According to PBEsol ΔSCF on r2SCAN+rVV10 geometries, a surface Mo atom (bonded to 10 Mo, and to Ni of the adsorbate; level with the adsorbate-free surface's top heavy atom) beside intact adsorbed NiCp2 on bare Mo(110) (coverage 0.89 per nm²) (remark: its lab check passed, but had no case like this; partly dissociated, with a bond stretched by over 18%; at best metastable, as a reacted form is lower) has a BE(Mo 3d5/2) relative to the Fermi edge with single-line experimental calibration of 227.70 eV and a Mo 3d5/2 core-level shift with respect to the substrate line of -0.20 eV.

According to r2SCAN ΔSCF, a Mo atom (bonded to 1 O at 2.19 Å, 9 Mo at 2.61 to 3.12 Å and 1 Y at 3.46 Å; bonded to the added Y; in the electrode's outer plane) at Y on Al's site (2.4 Å into the amorphous Al2O3 from the electrode's outer plane) in a stack of Mo(110)/a-Al2O3/Mo(110) stack with 6.2 extra O atoms per nm² (remark: atoms' shifts narrowly missed their lab check; one small model of the interface; the stack has a lower, rebuilt form) has a Mo 3d5/2 XPS peak position in binding energy (EF = 0, calibrated to one measured peak) of 228.08 eV and a shift in the molybdenum 3d binding energy from its average in the interior of the electrode in the structure without the defect of 0.02 eV.